First-principles data

Crystal, Space group, System, Functional, Remark, Result
RuAl2, "I4/mmm, tetragonal", "substitutional Co on the Al site (Co_Al), 1-in-32 replacement", r2SCAN+rVV10, "doubtful: the moment doesn't fit the electron count, so bands are partly filled on this k-mesh", net spin magnetic moment per cell 0.707 μB; largest local spin magnetic moment μ_spin 1.450 μB
CrRh3, "Pm-3m, cubic", "substitutional Fe on the Rh site (Fe_Rh), 1-in-24 replacement", DFT (PBEsol), doubtful: two programs disagree under PBEsol, net spin magnetic moment per cell 8.016 μB; largest local spin magnetic moment μ_spin 2.260 μB
CuAlBr4, "P-42c, tetragonal", "substitutional Zn on the Al site (Zn_Al), 1-in-4 replacement", DFT (PBEsol), doubtful, net spin magnetic moment per cell 0.999 μB
Na3InCl6, "R-3, rhombohedral", "substitutional Se on the Cl site (Se_Cl), 1-in-18 replacement", DFT-LDA, -, net spin magnetic moment per cell 1 μB; largest local spin magnetic moment μ_spin 0.836 μB
RhCoNi4Al6, "Pmm2, orthorhombic", "neutral Co antisite on the Al site (Co_Al) (next to 6 Al, 2 Co, 4 Ni and 2 Rh), 24-atom supercell", HSE06 hybrid DFT, doubtful, net spin magnetic moment per cell 7.121 μB
AgC4NH3I, "P-1, triclinic", "substitutional Al on the C site (Al_C) (site 3 of 4), 1-in-16 replacement", rVV10, -, net spin magnetic moment per cell 1 μB; largest local spin magnetic moment μ_spin 0.171 μB
CsRbSn2O3, R-3m, "N substituting for O, 1 in 12", r2SCAN+D3(BJ), -, net spin magnetic moment per cell 0.926 μB; largest local spin magnetic moment μ_spin 0.399 μB
CsCdZn3As3, "Pmm2, orthorhombic", "neutral As vacancy (V_As) (next to 2 Cd and 2 Zn), 32-atom supercell", r2SCANh, doubtful, net spin magnetic moment per cell 0.500 μB; largest local spin magnetic moment μ_spin 0.086 μB
Ba3CaFe2O9, "P-3m1, trigonal", "substitutional Cu on the Fe site (Cu_Fe), 1-in-6 replacement", r2SCAN+rVV10, doubtful: the cell isn't fully relaxed, net spin magnetic moment per cell 3 μB; largest local spin magnetic moment μ_spin 2.381 μB
ScInN2, "C2/c, monoclinic", "neutral interstitial N (N_i), 32-atom supercell", DFT (PBEsol), -, net spin magnetic moment per cell 1 μB; largest local spin magnetic moment μ_spin 0.162 μB
GeSiO4, Cmmm, "Br substituting for O (next to 1 Ge and 2 Si), 1 in 16", MGGAC, "doubtful: the run may have ended in a false, metastable or unconverged electronic or spin state", net spin magnetic moment per cell 0.007 μB; largest local spin magnetic moment μ_spin 0.008 μB
LiSr3TaO6, "R-3c, rhombohedral", "substitutional Mg on the Li site (Mg_Li), 1-in-4 replacement", r2SCAN+D3(BJ)-ATM, -, net spin magnetic moment per cell 0.926 μB; largest local spin magnetic moment μ_spin 0.085 μB
GeNO2, "Pm, monoclinic", "substitutional As on the Ge site (As_Ge) (site 2 of 2), 1-in-8 replacement", r2SCAN+D3(BJ), doubtful: the cell isn't fully relaxed, net spin magnetic moment per cell 1 μB; largest local spin magnetic moment μ_spin 0.174 μB
Y2In3Al3N8, P-4, "neutral Y vacancy (site 2 of 2), 32-atom cell", LAK, -, net spin magnetic moment per cell 3 μB; largest local spin magnetic moment μ_spin 0.517 μB
Ta5Mo4Fe, "P4/mmm, tetragonal", "neutral Fe vacancy (V_Fe), 40-atom supercell", SOGGA, doubtful, net spin magnetic moment per cell 0.806 μB
KScTl2I6, "R3, rhombohedral", "neutral Tl vacancy (V_Tl) (site 1 of 2), 30-atom supercell", r2SCAN meta-GGA, -, net spin magnetic moment per cell 1 μB; largest local spin magnetic moment μ_spin 0.178 μB